Computed values

crystal, space group, case, theory, remark, result
orthorhombic WMoSeTe₃, "Pmn2₁, #31", -, rVV10, -, atomic volume 25.3 Å^3/atom
orthorhombic Mg₂PdO₄, "Imma, #74", "point defect Be_{Mg} (6-fold site), 1 out of 16", HSE06, doubtful: it includes the strain energy of another functional's geometry, substitutional energy 1.36 eV
monoclinic Mo₂VSe₆, "Cm, #8", "neutral vanadium self-interstitial, supercell of 27 atoms", r2SCAN+rVV10, -, density of electronic states g(E) within roughly 0.4 eV on either side of the Fermi level 0.142 states/eV per atom; spin polarisation in the vicinity of the Fermi level 39.76 %; total spin moment per cell 2.045 μ_B; largest atomic spin magnetic moment 2.189 μ_B
Cu4P3Se4, P-1, -, r2SCAN, -, lattice constant a 6.438 Å; unit-cell edge length b 7.078 Å; c lattice constant 10.61 Å
cubic Pd₇Al, "Fm3̄m, #225", -, WC, -, density of electronic states g(E) within roughly 0.4 eV on either side of the Fermi level 1.164 states/eV per atom
orthorhombic Pt₃Sn₂, "Cmcm, #63", -, r2SCAN, -, density of electronic states g(E) within roughly 0.4 eV on either side of the Fermi level 0.369 states/eV per atom
In2SeS, P3m1, "Br substituting for Se (site 2 of 3), 1 in 9", LDA, doubtful: it includes the strain energy of another functional's geometry, substitutional energy 0.52 eV
tetragonal LaRhP, "I4₁md, #109", "(110) face, 5.8 Å thick film", r2SCAN+SOC, -, work function 3.27 eV
rhombohedral BaPdNiGa, "R3m, #160", "(112̄0) face, 6.4 Å thick film", PBEsol, -, surface energy per unit area 1.00 J/m²
trigonal BaIrAlO₆, "P312, #149", "(112̄0) face, 7.6 Å thick film", HSEsol, -, electron affinity (EA) 5.85 eV
HfAsO4F, C2/m, "neutral F vacancy, 28-atom cell", r2SCAN, -, theoretical largest Eg near the Fermi energy 2.526 eV; theoretical E_gap (HOMO-LUMO) 1.223 eV
Al2AsN, Cm, -, HSE06, -, energy at which optical absorption first reaches 10 per micrometre 3.416 eV; reflectance (589 nm) 23.81 %; n(589 nm) 2.906; k (589 nm) 0.000; n(193 nm) 2.245; k (193 nm) 2.228
W3RhB3, Cmcm, -, r2SCAN, -, lattice constant a 3.194 Å; unit-cell edge length b 8.633 Å; c lattice constant 11.08 Å
monoclinic Zr₂Ir₂FeCo, "C2/m, #12", -, PBEsol, -, net magnetization 0.36 μ_B/atom
rhombohedral Co₃Ga₂Al₂, "R3̄m, #166", "(101̄1) face, 10.2 Å thick film", PBEsol, -, work function 4.10 eV
Cu4ScInAl2Se8, Amm2, -, PET-MAD-S 1.6 (machine-learned potential), -, Voigt–Reuss–Hill shear modulus 20.04 GPa; aggregate Young's modulus Y (VRH) 54.42 GPa; ω_max(Γ) of the simulation cell 366.8 1/cm; energy relative to the composition-weighted average of Cu₂ScAlSe₄ and Cu₂InAlSe₄ in their I4̄2m forms -0.325 meV atom⁻¹; νH 0.358; vL (polycrystal) 4.265 km s⁻¹